{"compound": "SnGe4Si", "space_group": "Imm2", "system": "external pressure of 4.5 GPa", "method": "LDA", "V/N [Å³/atom]": 21.9}
{"compound": "InSiTe3", "space_group": "P-31m", "method": "vdW-DF2", "remark": "without LO-TO splitting", "ω_max(Γ) [1/cm]": 427}
{"compound": "ordered In0.2Ga0.8P0.2Sb0.8", "space_group": "I-4", "method": "PBEsol", "bulk modulus [GPa]": 54}
{"compound": "AsSI", "space_group": "P21/m", "method": "r2SCAN+D3(BJ)", "formation energy from the elements [eV/atom]": -0.32}
{"compound": "ordered GaSb0.625As0.375", "space_group": "I-4m2", "method": "PBEsol", "V/N [Å³/atom]": 26.3}
{"compound": "Y3Ni2Au", "space_group": "P4/mmm", "method": "HISS", "V/N [Å³/atom]": 20.6}
{"compound": "AgNi2Sn", "space_group": "P4/mmm", "method": "r2SCAN", "electronic DOS in a window of about ±0.2 eV centered on the Fermi energy [states/eV per atom]": 0.637, "mean Fermi velocity ⟨v_F⟩ [10⁵ m/s]": 3.807, "orientationally averaged unscreened plasma frequency [eV]": 4.777, "basal-plane Drude plasma energy ħω_p [eV]": 4.645, "bare c-axis plasma frequency ω_p,c [eV]": 5.031, "directionally averaged resistivity–mean free path product [10⁻¹⁶ Ω m²]": 9.936}
{"compound": "Ti4TaC4", "space_group": "I4/m", "method": "MACE-MPA-0 (machine-learned potential)", "wavenumber of the lowest-lying optical phonon at the Brillouin zone centre (negative if imaginary) [1/cm]": 132.0}